First-principles data

[rev-vdW-DF2] monoclinic Mo1 Se4 Te4 W3 (space group #8), +1% uniaxial deformation along [100]: energy relative to the unstrained cell = 0.225 meV/atom, uniaxial stress, positive in tension = 0.380 GPa
[MACE-MPA-0 (machine-learned potential)] α-LiIO3, +2% strain along the [0001] axis, no transverse cell relaxation: energy relative to the unstrained cell = 0.814 meV/atom, uniaxial stress, positive in tension = 0.943 GPa
[DFT (PBEsol)] Ge4Si7C (space group P3m1), +1.5% biaxial strain in the (0001) plane, other dimensions held: energy relative to the unstrained cell = 5.611 meV/atom, mean in-plane stress, positive in tension = 3.085 GPa
[DFT (PBEsol)] tetragonal Hf1 O2 (space group #137), under +3% shear between [001] and [110]: energy relative to the unstrained cell = 1.014 meV/atom, shear stress = 1.105 GPa
[r2SCAN meta-GGA] orthorhombic Bi2 Cs1 Na1 O12 Ti4 (space group #38), (001) in-plane biaxial strain of -1.5%, no out-of-plane cell relaxation: energy relative to the unstrained cell = 5.331 meV/atom, mean in-plane stress, positive in tension = -3.781 GPa
[HSE06+D3(BJ)] romarchite (SnO), +1.2% uniaxial deformation along [110]: energy relative to the unstrained cell = 1.438 meV/atom, uniaxial stress, positive in tension = 2.356 GPa
[DFT-LDA] rhombohedral Bi1 Cs1 S1 Se1 (space group #160), -0.8% (0001) biaxial strain: energy relative to the unstrained cell = 0.870 meV/atom, mean in-plane stress, positive in tension = -0.544 GPa
[r2SCAN meta-GGA] orthorhombic F7 Ga1 Rb1 Sc1 (space group #38), +2.4% strain along the [001] axis, no transverse cell relaxation: energy relative to the unstrained cell = 2.164 meV/atom, uniaxial stress, positive in tension = 2.707 GPa
[Stillinger-Weber (force field)] monoclinic Cd1 Hg1 Se1 Te4 Zn3 (space group #6), +1.5% uniaxial deformation along [010]: energy relative to the unstrained cell = 1.116 meV/atom, uniaxial stress, positive in tension = 0.835 GPa
[PET-OMat-S (machine-learned potential)] cubic Co2 Mn1 Sn1 (space group #225), +3% strain along the [110] axis, no transverse cell relaxation: energy relative to the unstrained cell = 10.19 meV/atom, uniaxial stress, positive in tension = 7.837 GPa
[MACE-MPA-0 (machine-learned potential)] Sc4CoCu3 (space group P4/mmm), -3.6% biaxial strain in the (001) plane: energy relative to the unstrained cell = 20.16 meV/atom, mean in-plane stress, positive in tension = -5.289 GPa
[DFT (PBEsol)] ScBiO4 (space group Cmmm), +1% biaxial strain in the (010) plane, other dimensions held: energy relative to the unstrained cell = 3.297 meV/atom, mean in-plane stress, positive in tension = 4.340 GPa
[r2SCAN+rVV10] cubic Al1 Nb1 O6 Sr2 (space group #225), +2.25% (111) biaxial strain: energy relative to the unstrained cell = 14.44 meV/atom, mean in-plane stress, positive in tension = 8.502 GPa
[DFT (PBEsol)] triclinic As3 Ge2 P1 Zn2 (space group #1), +1% uniaxial deformation along [100]: energy relative to the unstrained cell = 0.606 meV/atom, uniaxial stress, positive in tension = 0.995 GPa
[PET-OMat-S (machine-learned potential)] orthorhombic N2 Te1 Zr2 (space group #71), +3% (001) biaxial strain: energy relative to the unstrained cell = 25.47 meV/atom, mean in-plane stress, positive in tension = 6.775 GPa
[PET-OMAD-S (machine-learned potential)] orthorhombic Co1 Ni1 Si2 (space group #31), under +1.8% shear between [010] and [001]: energy relative to the unstrained cell = 1.680 meV/atom, shear stress = 2.574 GPa